When substitutional Ag on the Ni site in amorphous Ni60Nb40 (sample mean, one value per site) is calculated with r²SCAN (remark: this method missed its lab check; a learned potential made the glass; only 1 site gave a value; sites were chosen for an easy hop of the host's atom), the excess activation energy of vacancy-mediated hopping over Ni's own (hop barrier difference less vacancy binding) is -0.53 eV.
We ran LAK on r2SCAN geometries on an O atom (bonded to 1 Ga and 3 Zn; 3.79 Å from the defect) at an O vacancy (charge +2; the missing O was bonded to 2 Ga and 2 Zn; nearest metals Zn at 2.1 Å, Ga at 2.5 Å, Ga at 2.6 Å, Ga at 2.6 Å and Zn at 2.7 Å) in amorphous Ga-Zn oxide (Ga:Zn = 1:2) (remark: such values missed their lab check; a learned potential made the glass) and found that its NQCC C_Q for ¹⁷O is -1.80 MHz.
When SiH3CH3* ⟶ CH3* + SiH3* on Ni/Si-terminated NiSi(111) with a Cp areal density of 1.9 per nm² (cell cross-section 1.54 nm^2) is calculated with RPBE//rev-vdW-DF2 (remark: only an estimate, as no saddle converged), the reverse activation energy relative to the separately adsorbed products is 2.38 eV and the TS energy vs. gas-phase reactant is 1.40 eV.
We ran LAK on r2SCAN geometries on an O atom (bonded to 3 In and 1 Zn at 2.06 to 2.26 Å) in non-crystalline In–Ga–Zn oxide with [In]:[Ga]:[Zn] = 3:1:1 (undefected host, quenched structure no. 6) (remark: such values missed their lab check; a learned potential made the glass) and found that its NQCC C_Q for ¹⁷O is 2.05 MHz.
We ran rev-vdW-DF2//r2SCAN+rVV10 on BCl3 adsorbed on AlN(10-10) carrying a single OH on every top-layer Al and a single H on every top-layer N (adsorbed without dissociation, 1.08/nm²) (remark: not checked against measurements; the surface is metastable, as it has a lower form; a bond of the surface opens) and found that its adsorbate binding energy Eb (more negative = stronger binding) is -1.46 eV.
When polar orthorhombic (Pca21) HfO2 with Sr on 6.25% of the cation sites and Ta on 12.5% of the cation sites (stress-free, one quasi-random Hf26Ta4Sr2O64 cell) is calculated with r2SCAN+rVV10, the cell volume normalised by the number of cation sites is 33.58 Å^3 and the mean displacement of the anions along the polar axis from the cubic fluorite positions is 0.261 Å.
When the aqueous conversion of [Ti(C2O4)(H2O)4]⁺ (octahedral, doublet, ligand bound by 2 carboxyl O) to [Ti(C2O4)(H2O)5]⁺ (pentagonal bipyramidal, doublet, ligand bound by 2 carboxyl O) (balanced by liquid water; ligand, in any protonation state: oxalate) is calculated with LC-ωPBE-D3(BJ)/SMD//B3LYP-D4 with no outer waters (remark: not checked against measurements), the standard Gibbs free energy change at 25 °C is 16.9 kJ/mol.
We ran r2SCAN+rVV10 on CF2 adsorbed on H-terminated diamond(111) (one H per surface C) (adsorbed without dissociation, 1.14/nm²) and found that its smallest interatomic distance between non-bonded adsorbate C and surface H atoms is 2.34 Å and its maximum change in C–F bond length upon adsorption is 0.004 Å.